DFT results

formula & symmetry & case & theory & remark & result \\
\hline
Ta₄NbMo₅ & No. 123 & (110) surface plane, film thickness 6.8 Å & vdW-DF2 & doubtful & mean density of states in a window of roughly ±0.2 eV centred on E_F 1.145 states/eV per atom \\
Cs₂HgBr & No. 63 & (001) surface plane, film thickness 7.7 Å & r2SCAN meta-GGA & doubtful & mean density of states in a window of roughly ±0.2 eV centred on E_F 0.362 states/eV per atom \\
ZnSnBi₂ & No. 122 & (110) surface plane, film thickness 9.1 Å & r²SCAN+SOC & - & mean density of states in a window of roughly ±0.2 eV centred on E_F 0.136 states/eV per atom \\
Sr₂CuSi & No. 160 & (112̄0) surface plane, film thickness 4.2 Å & DFT (PBEsol) & - & mean density of states in a window of roughly ±0.2 eV centred on E_F 0.705 states/eV per atom \\
Ba₂PtPdGa₆ & No. 166 & (112̄0) surface plane, film thickness 6.5 Å & r2SCAN meta-GGA & - & mean density of states in a window of roughly ±0.2 eV centred on E_F 0.527 states/eV per atom \\
Pd₈CuSi₂ & No. 71 & (001) surface plane, film thickness 11.4 Å & r2SCAN meta-GGA & - & mean density of states in a window of roughly ±0.2 eV centred on E_F 0.390 states/eV per atom \\
Ag2Al & P4/nmm & (110) surface, 8.1 Å film & DFT (PBEsol) & doubtful & mean density of states in a window of roughly ±0.2 eV centred on E_F 0.350 states/eV per atom \\
Mn₂TiS₄ & No. 8 & (010) surface plane, film thickness 4.8 Å & DFT-LDA & - & mean density of states in a window of roughly ±0.2 eV centred on E_F 0.723 states/eV per atom; spin polarisation near the Fermi level -0.26 %; largest local magnetic moment (spin contribution) 2.676 Bohr magnetons \\
Ta₃Ru₄Al & No. 123 & (110) surface plane, film thickness 10.8 Å & DFT (PBEsol) & - & mean density of states in a window of roughly ±0.2 eV centred on E_F 0.691 states/eV per atom \\
La5Ga4Al & P4/mmm & (101) surface, 14.6 Å film & HSE06 hybrid DFT & - & mean density of states in a window of roughly ±0.2 eV centred on E_F 0.478 states/eV per atom \\
Ba₂TaO₄ & No. 139 & (001) surface plane, film thickness 19.9 Å & HSE06 hybrid DFT & - & mean density of states in a window of roughly ±0.2 eV centred on E_F 0.265 states/eV per atom \\
Ni3Sn & I4/mmm & (100) surface, 5.6 Å film & r2SCAN meta-GGA & - & mean density of states in a window of roughly ±0.2 eV centred on E_F 1.233 states/eV per atom \\
Co₃Ga₂Al₂ & No. 166 & (0001) surface plane, film thickness 12.8 Å & r2SCAN meta-GGA & - & mean density of states in a window of roughly ±0.2 eV centred on E_F 0.738 states/eV per atom \\
Y₂Ni₃ & No. 64 & (110) surface plane, film thickness 4.4 Å & DFT-LDA & - & mean density of states in a window of roughly ±0.2 eV centred on E_F 0.752 states/eV per atom \\
MgIrGe & No. 129 & (100) surface plane, film thickness 8.2 Å & HSE06 hybrid DFT & - & mean density of states in a window of roughly ±0.2 eV centred on E_F 0.301 states/eV per atom \\
WRhPt & No. 44 & - & HSE06 hybrid DFT & - & mean density of states in a window of roughly ±0.2 eV centred on E_F 0.429 states/eV per atom; average electron speed at the Fermi level 7.689 10⁵ m/s \\
rutile tungsten dioxide & - & (101) surface plane, film thickness 7.1 Å & DFT (PBEsol) & - & mean density of states in a window of roughly ±0.2 eV centred on E_F 0.334 states/eV per atom \\
Ca₂Cu₂AsSb & No. 187 & - & r2SCAN meta-GGA & - & mean density of states in a window of roughly ±0.2 eV centred on E_F 0.132 states/eV per atom \\
Nb₂RhAu₂ & No. 71 & (010) surface plane, film thickness 8.0 Å & HSE06 hybrid DFT & - & mean density of states in a window of roughly ±0.2 eV centred on E_F 0.629 states/eV per atom \\
K₂AlF₆ & No. 164 & (101̄0) surface plane, film thickness 9.7 Å & DFT (PBEsol) & doubtful: a missing or small moment may come from starting with too little spin, or none & mean density of states in a window of roughly ±0.2 eV centred on E_F 1.513 states/eV per atom \\
Ta₈Co & No. 139 & - & r²SCAN+rVV10 & - & mean density of states in a window of roughly ±0.2 eV centred on E_F 0.928 states/eV per atom \\
BaZnAlSi2 & I-4m2 & (100) surface, 4.4 Å film & r²SCAN+SOC & - & mean density of states in a window of roughly ±0.2 eV centred on E_F 0.778 states/eV per atom \\
ZrNbNiSi2 & C2/m & - & HSE06 hybrid DFT & - & mean density of states in a window of roughly ±0.2 eV centred on E_F 0.339 states/eV per atom \\
Fe₂Co₃Ge & No. 164 & (101̄0) surface plane, film thickness 13.8 Å & HISS & - & mean density of states in a window of roughly ±0.2 eV centred on E_F 0.152 states/eV per atom; spin polarisation near the Fermi level 38.60 %; largest local magnetic moment (spin contribution) 3.354 Bohr magnetons \\
BaAuO₂ & No. 166 & (112̄0) surface plane, film thickness 10.4 Å & WC & - & mean density of states in a window of roughly ±0.2 eV centred on E_F 1.544 states/eV per atom \\
Ti₆In₂N & No. 164 & - & HSE12s & - & mean density of states in a window of roughly ±0.2 eV centred on E_F 0.877 states/eV per atom \\
Ba3O2 & I41md & - & DFT (PBEsol) & - & mean density of states in a window of roughly ±0.2 eV centred on E_F 0.460 states/eV per atom \\
Hf₄InC₂Sb & - & (112̄0)-cut slab, ≈8-Å-thick layer with the outermost Sb substituted by Bi, indices in the ordered crystal's lattice basis & r2SCAN meta-GGA & - & mean density of states in a window of roughly ±0.2 eV centred on E_F 0.487 states/eV per atom \\
Fe₃Co₂ & No. 123 & (110) surface plane, film thickness 7.9 Å & HSE06 hybrid DFT & - & mean density of states in a window of roughly ±0.2 eV centred on E_F 0.228 states/eV per atom; spin polarisation near the Fermi level -5.98 %; largest local magnetic moment (spin contribution) 3.334 Bohr magnetons \\
CoPt₂Ni₃ & No. 156 & (112̄0) surface plane, film thickness 6.6 Å & HSE06 hybrid DFT & - & mean density of states in a window of roughly ±0.2 eV centred on E_F 0.198 states/eV per atom; spin polarisation near the Fermi level 24.01 %; largest local magnetic moment (spin contribution) 2.267 Bohr magnetons \\
GaGe₂Sb & No. 122 & (110) surface plane, film thickness 8.4 Å & DFT-LDA & - & mean density of states in a window of roughly ±0.2 eV centred on E_F 0.177 states/eV per atom \\
LaPt₂PdSi₂ & No. 164 & (112̄0) surface plane, film thickness 10.5 Å & HSE06 hybrid DFT & - & mean density of states in a window of roughly ±0.2 eV centred on E_F 0.342 states/eV per atom \\